Simulation summary

According to MS1, a Cl atom occupying a S lattice site (Cl_S) (site 2 of 2) in ordered CdS0.75Se0.25 in C2/m (1 in 12) (remark: doubtful: it includes the strain energy of another functional's geometry) has a ΔE_sub of -0.7 eV.

According to r2SCAN+D3(BJ), a Cd atom occupying an Ag lattice site (Cd_Ag) (5-fold site) in Ag3BaSn in I4mm (1 in 15) (remark: doubtful: the average over energy may be far from the value at the Fermi level itself, and can even change the other way) has an electronic DOS in a window of about ±0.4 eV centered on the Fermi energy of 0.384 states/eV per atom.

According to DFT-r2SCAN, a (010) slab of AlNi2P in P21/c (13.6 Å film) has a nearest-neighbor distance averaged over all atoms of 2.252 angstrom, a geometric slab thickness excluding atomic radii of 13.11 angstrom and a shortest interatomic distance of 2.143 angstrom.

According to DFT-r2SCAN, ordered Sc2Hf0.5Ti0.5O5 in Amm2 has an average distance from Hf to its 6 nearest neighbors of 2.079 angstrom.